Simulation summary

Formula; Symmetry; Case; Theory; Remark; Substitution energy [eV]
orthorhombic CoSe2; Pnnm; Ni substituting for Co, 1 in 8; LDA; doubtful: it includes the strain energy of another functional's geometry; 0.33
BaCaZn2Ga2; P-3m1; Al substituting for Ga, 1 in 8; r2SCAN+rVV10+SOC; -; 0.50
RhPd3Te6; R3; Se substituting for Te (site 2 of 2), 1 in 18; MS-PBEl; doubtful: it includes the strain energy of another functional's geometry; 0.30
RhLiCs2Cl6; P-3m1; Br_{Cl} defect, sublattice concentration 1/18; r2SCAN; -; 0.36
Al2GaZr; P4/mmm; Sc_{Zr} defect, sublattice concentration 1/8; rSCAN; doubtful: it includes the strain energy of another functional's geometry; -0.13
wurtzite-stannite ZnCu2GeS4; Pmn2_1; Fe_{Cu} defect, sublattice concentration 1/8; r2SCAN; -; 0.63
cubic double perovskite NbAlSr2O6; -; Ni_{Al} defect, sublattice concentration 1/4; PBEsol; -; 6.24
Y5Ge3; P6_3/mcm; K_{Y} defect (8-fold site), sublattice concentration 1/20; HSE06; -; 2.28
Pt2Si; I4/mmm; Cd substituting for Si, 1 in 8; MACE-MPA-0 (machine-learned potential); doubtful: the cell's symmetry or starting geometry may have kept it from a lower structure; 2.53
M-type GdTaO4; C2/c; Bi substituting for Ta, 1 in 4; r2SCAN; -; 8.26
delta-Sb2Te; -; Nb_{Sb} defect (site 3 of 3), sublattice concentration 1/24; MACE-MPA-0 (machine-learned potential); doubtful: it includes the strain energy of another functional's geometry; 1.65
B2PAs; Cm; S substituting for P, under +1.2% of biaxial strain in the (10-10) plane ({211} on the underlying cubic axes), 1 in 9; MACE-MPA-0 (machine-learned potential); -; 0.75
LaPS; Pnma; Si_{P} defect, sublattice concentration 1/8; r2SCAN+D3(BJ)-ATM; -; 1.26
alpha-W2La2O9; -; Pb_{La} defect (site 2 of 2), sublattice concentration 1/4; HSE06; doubtful: it includes the strain energy of another functional's geometry; 8.92
pyrochlore In2Si2O7; -; Ga_{In} defect, sublattice concentration 1/8; HSE06; doubtful: it includes the strain energy of another functional's geometry; -0.50
AgAlS2; Pna21; Se substituting for S (site 2 of 2), 1 in 16; r2SCAN; -; 0.41
Sn2Hf3S2Se8; P-3m1; Sb_{Sn} defect, sublattice concentration 1/6; PBEsol; doubtful: it includes the strain energy of another functional's geometry; 0.75
SnCdPAs; P1; Bi_{P} defect, sublattice concentration 1/10; PET-OMat-S+D3(BJ) (machine-learned potential); -; 0.78
NaGaTe2; I-42d; Ge substituting for Ga, 1 in 8; PBEsol; -; 1.35
Ir3Si; I4/mcm; In_{Ir} defect (13-fold site), sublattice concentration 1/24; optB86b-vdW; doubtful: it includes the strain energy of another functional's geometry; 1.25
MnCu6O8; I4/mmm; Al_{Cu} defect, sublattice concentration 1/12; PBEsol; doubtful; -3.75
ZnCd6MgSe8; P-42m; Sb_{Se} defect (next to 3 Cd and 1 Mg), sublattice concentration 1/16; MACE-MPA-0 (machine-learned potential); -; 1.86
2H-SnS2; P-3m1; Cd_{Sn} defect, sublattice concentration 1/9; LDA; doubtful: it includes the strain energy of another functional's geometry; 1.57
SnTiBa2O6; Pmm2; P_{O} defect (site 1 of 5), sublattice concentration 1/24; r2SCAN+rVV10; -; 7.72
Sb2Se2Te; R3m; I substituting for Te, 1 in 7; r2SCAN+D3(BJ)+SOC; doubtful: it includes the strain energy of another functional's geometry; 0.04
CrTa2S5Se; Cm; P_{Se} defect, sublattice concentration 1/4; r2SCAN+D3(BJ); -; 1.49
Al3P2As; Cmc21; Pb substituting for Al (site 2 of 3), 1 in 36; LDA; doubtful: it includes the strain energy of another functional's geometry; 2.34
AlFe8Nb2Ta; P3m1; Co_{Fe} defect (site 2 of 4), sublattice concentration 1/24; r2SCAN+rVV10; -; -0.14
Zn2Cd2Se3Te; C2; Bi_{Te} defect, sublattice concentration 1/4; r2SCAN; -; 2.26
SnPbSSe; Cm; As_{S} defect (site 1 of 2), sublattice concentration 1/9; optPBE-vdW; doubtful: it includes the strain energy of another functional's geometry; 1.40
GeS2; Fdd2; Mg substituting for Ge (site 1 of 2), 1 in 12; PBEsol; -; 0.89
YbMnSb2; P4/nmm; Cd substituting for Sb (8-fold site), 1 in 16; r2SCAN; doubtful; 0.76